Calculated properties

Ba4AsTe3 (Pm-3m), on the lattice of Ba4AsSe3
functional: DFT (LDA)
density of states within about 0.2 eV of the Fermi level: 0.546 states/eV per atom

CrFeIr2 (Pmmm), +1% biaxial strain in the (001) plane
functional: DFT-HSE06
density of states within about 0.2 eV of the Fermi level: 0.434 states/eV per atom
spin polarisation near the Fermi level: -26.27 %

TaMnPd6 (P4/mmm), at 15 GPa
functional: DFT-HSE06
density of states within about 0.2 eV of the Fermi level: 0.206 states/eV per atom
spin polarisation near the Fermi level: 15.91 %
largest spin moment on one atom: 4.414 μB

NbCdI4 (C2/m), +2.25% shear strain between [001] and [010]
functional: DFT (LDA)
density of states within about 0.2 eV of the Fermi level: 0.671 states/eV per atom
energy relative to the unstrained cell: 1.021 meV/atom
shear stress: 0.469 GPa

NbRu8 (I4/mmm)
functional: DFT (LDA)
density of states within about 0.2 eV of the Fermi level: 1.131 states/eV per atom

Sn2GeSi (R-3m)
functional: SCAN+rVV10
density of states within about 0.2 eV of the Fermi level: 0.129 states/eV per atom

TaS2, ultrathin sheet, +2.4% uniaxial strain in its plane, at right angles to a shortest lattice vector
functional: DFT-PBEsol
density of states within about 0.2 eV of the Fermi level: 0.767 states/eV per atom
energy relative to the unstrained cell: 5.886 meV/atom
uniaxial stress, positive in tension: 2.574 N/m

MnPd (P4/mmm), +1% biaxial strain in the (001) plane
functional: DFT (LDA)
remark: not the ground state
density of states within about 0.2 eV of the Fermi level: 0.686 states/eV per atom
mean Fermi velocity: 4.484 10⁵ m/s
spin polarisation near the Fermi level: -53.70 %
largest spin moment on one atom: 3.643 μB
energy relative to the unstrained cell: 1.089 meV/atom
mean in-plane stress, positive in tension: 1.163 GPa
measured: unstrained MnPd (CuAuI type, P4/mmm): ordered moment 4.4 μB (for Mn, 298 K, neutron diffraction)